DFT results

formula	symmetry	case	functional	remark	result
MgZrPdCu	F-43m	-	OFR2	-	density of states within about 0.2 eV of the Fermi level 0.762 states/eV per atom; mean Fermi velocity 4.082 10⁵ m/s
TaIrGe	P-6m2	lattice fixed to that of HfIrGe	GGA-PBEsol	-	density of states within about 0.2 eV of the Fermi level 0.267 states/eV per atom; mean Fermi velocity 4.238 10⁵ m/s; Drude plasma energy (mean over directions) 3.036 eV; Drude plasma energy (in the basal plane) 2.991 eV; Drude plasma energy (along c) 3.123 eV; resistivity times mean free path, ρλ (mean over directions) 29.19 10⁻¹⁶ Ω m²
Ta5Mn	P4/mmm	-	rev-vdW-DF2	-	density of states within about 0.2 eV of the Fermi level 0.879 states/eV per atom
Y2Pt2Cu	Immm	-	optB88-vdW	doubtful: the average over energy may be far from the value at the Fermi level itself, and can even change the other way	density of states within about 0.2 eV of the Fermi level 0.572 states/eV per atom
ScZrN2	P4/mmm	-	LAK	-	density of states within about 0.2 eV of the Fermi level 0.220 states/eV per atom; mean Fermi velocity 8.779 10⁵ m/s
Ca3MgCu2	P4/mmm	-	HSE	-	density of states within about 0.2 eV of the Fermi level 0.680 states/eV per atom
ordered LaCuGe0.5Sn0.5	P-6m2	-	PBEsol+SOC	doubtful: the average over energy may be far from the value at the Fermi level itself, and can even change the other way	density of states within about 0.2 eV of the Fermi level 0.396 states/eV per atom
Sn3S4Te2	P3m1	-	sX-LDA	-	density of states within about 0.2 eV of the Fermi level 0.206 states/eV per atom